{"formula": "Ba3PS", "sg": "P2_1/m", "xc": "r²SCAN+rVV10", "elastic constant C46 [GPa]": 1.9}
{"formula": "Co2LaSi2", "sg": "P4/nmm", "xc": "r2SCAN", "per-atom electron population of the occupied La(5d) states": 2.4, "centroid of the occupied La 5d PDOS (EF = 0) [eV]": -2.92, "per-atom electron population of the occupied La(4f) states": 0.2, "centroid of the occupied La 4f PDOS (EF = 0) [eV]": -1.76, "per-atom electron population of the occupied Co(3d) states": 8.0, "centroid of the occupied Co 3d PDOS (EF = 0) [eV]": -1.76}